DFT results

When monoclinic AgBi2Se3Cl(010) (space group P2_1/m) (8.2 Å film) is calculated with HISS, the IP is 5.94 eV. When a slab cut parallel to the (100) plane of RbCaSb (about 11 Å thick) is calculated with vdW-DF3-opt2, the IP is 3.52 eV.